First-principles data

Formula; Space group; Case; Method; Remark; Result
Y2MnAuC; P4/mmm; B substituting for C, 1 in 6; DFT (PBEsol); -; "DOS near EF (about ±0.4 eV) 0.752 states/eV per atom; total spin magnetic moment of the cell 0.001 μ_B; highest spin magnetic moment among all atomic sites 2.267 μ_B"
VSnSe4; P-1, #2; -; rVV10; doubtful: it relaxed to a cell whose proportions differ from the given one's by over 8%; volume per atom 24.1 Å3/atom
SrBeSbH; P3m1, #156; (11-20) surface plane, 8.4 Å thick film; DFT (PBEsol); -; calculated minimum direct band gap 1.380 eV
WSi3O8; C222, #21; -; WC; -; calculated E_gap 0.00 eV
Au3Ag3In2; P3m1; -; r2SCAN meta-GGA; -; "unit cell dimension a 2.984 angstrom; c 20.18 angstrom"
MgB4 (magnesium tetraboride); Pnma, #62; (001) surface plane, 7.4 Å thick film; TPSS; doubtful: it includes the strain energy of another functional's geometry; surface formation energy 2.27 J/m²
La2Pd3IrSn4; C222; In substituting for Pd (4-fold site), 1 in 9; r2SCAN+rVV10; -; DOS near EF (about ±0.4 eV) 0.526 states/eV per atom
PdAgSn4; P4/mmm; (101) surface, 15.1 Å film; DFT (PBEsol); -; calculated E_gap 0.00 eV
CdGa2HfO6; P-3m1, #164; -; HSEsol; -; calculated minimum direct band gap 2.651 eV
Ba3Fe2InO9; P-3m1, #164; -; AM05; -; "DOS near EF (about ±0.4 eV) 0.207 states/eV per atom; spin polarisation in the vicinity of the Fermi level 13.89 %; highest spin magnetic moment among all atomic sites 2.627 μ_B"
In8Te2Se3S3; Cm, #8; 2D form, layer count 1; rVV10; -; conduction-band effective mass 0.19 m₀
Sc2CuAg3; P4mm; -; HSEsol; -; calculated E_gap 0.00 eV
Pb5Se3Te2; Immm; (010) surface, 12.5 Å film; DFT (PBEsol); -; calculated minimum direct band gap 0.801 eV
InGa4Al3P8; P-4m2, #115; neutral In on the Al site (site 2 of 2), cell size N_atoms = 32; HSE06 hybrid DFT; -; "calculated maximum gap around the Fermi energy 2.179 eV; calculated energy separation between the highest filled and lowest empty states 2.179 eV"
BaSrBi2NiTe2O12; R3, #146; -; r2SCAN meta-GGA; -; net magnetic moment μ 0.11 μB/atom
Cs2SrSn2S4; C2/m, #12; -; HSE06 hybrid DFT; -; calculated E_gap 1.39 eV
NbPdSi; Pnma, #62; Pt on the Pd site, 1 of 8 replaced; DFT (PBEsol); -; DOS near EF (about ±0.4 eV) 0.566 states/eV per atom
HfNb2Al2; P4/mbm, #127; Si on the Al site, 1 of 12 replaced; r2SCAN+rVV10; -; substitution energy E_sub -1.40 eV
VS2N3Br2; P-1; neutral Br vacancy (1-fold site), 32-atom cell; DD-r2SCANH; -; "total spin magnetic moment of the cell 1 μ_B; highest spin magnetic moment among all atomic sites 1.184 μ_B"
Hf2TiS6; -; sheet; r2SCAN+D3(BJ); -; valence band maximum below the vacuum level 6.55 eV
MnRh2Ga; Fm-3m, #225; (110) surface plane, 4.2 Å thick film; r2SCAN+rVV10; doubtful; net magnetic moment μ 1.15 μB/atom
Ti3C2O; C2/m; V substituting for Ti (site 1 of 2), 1 in 18; r2SCAN+SOC; -; DOS near EF (about ±0.4 eV) 0.339 states/eV per atom
VMo2; Cmcm, #63; (010) surface plane, 13.0 Å thick film; HSE06 hybrid DFT; -; WF 4.57 eV
YGa3Al2; P-3m1; (10-10) surface, 7.8 Å film; r2SCAN meta-GGA; -; calculated E_gap 0.00 eV